{"compound": "gas-phase reaction TiCl3(OiPr) → TiCl3(OH) + propene", "method": "ωB97M(2)//PBE0-D3(BJ)", "remark": "not checked against measurements", "reaction enthalpy at 298 K [kJ/mol]": 97.5}
{"compound": "gas-phase reaction Sn(NMe2)4 + HF → SnF(NMe2)3 + HNMe2", "method": "ωB97M-V//PBE0-D3(BJ)", "remark": "not checked against measurements", "reaction enthalpy at 298 K [kJ/mol]": -65.3, "Gibbs energy of reaction at 298 K and 1 bar [kJ/mol]": -80, "Gibbs energy of reaction at 500 K and 1 bar [kJ/mol]": -91, "Gibbs energy of reaction at 700 K and 1 bar [kJ/mol]": -101}